DFT results

[PBEsol] CoNi2Cu2Al5 (space group P4mm), (110) surface, 6.1 Å film: total magnetic moment per atom = 0.0 μB/atom
[r2SCAN] Pd5PtAl2 (space group I4/mmm): mass density = 11.13 g/cc, mean nearest-neighbor separation = 2.733 angstrom, a = 5.466 angstrom, c lattice constant = 7.801 angstrom, avg. distance from Pt to its 12 NNs = 2.741 angstrom, avg. distance from Pd to its 12 NNs = 2.741 angstrom